| Formula | Symmetry | Theory | GH [GPa] | VRH Young's modulus [GPa] | Poisson's ratio νH in the Hill approximation | Longitudinal wave velocity of the polycrystalline aggregate [km s⁻¹] | vt (polycrystal) [km s⁻¹] | Debye temperature from elastic wave velocities [K] |
|---|---|---|---|---|---|---|---|---|
| PdCuAuSn | Pmm2 | PET-OMat-S (machine-learned potential) | 19.52 | 55.46 | 0.421 | 3.444 | 1.275 | 168.3 |